Computed values

We ran HSE06 hybrid DFT on the Be-Al pair (Be_Ga–Al_Ga) in beta-Ga2O3 (charge +1, spin 1, on the Ga site with 4 O at a mean 1.84 Å and the Ga site with 6 O at a mean 2.00 Å, about C1 symmetry) and found that its integrated spin density summed over all Al sites is 0.00 electrons, its integrated spin density summed over all Be sites is -0.01 electrons, its integrated spin density summed over all Ga sites is -0.04 electrons and its integrated spin density summed over all O sites is 2.05 electrons.
When the Al-Al pair (Al_Hf–Al_Hf) in ordered Hf0.5Zr0.5O2 (Pc, No. 7) (polar orthorhombic, layer-by-layer Hf/Zr ordering on (001), defect charge -1, total spin 1/2, defect point group ≈ C1) is calculated with DD-PBE0 on HSE06 geometries (remark: this charge is never the stable one), the integrated spin density summed over all Al sites is -0.01 electrons, the integrated spin density summed over all Hf sites is 0.00 electrons, the integrated spin density summed over all O sites is 1.02 electrons and the integrated spin density summed over all Zr sites is -0.01 electrons.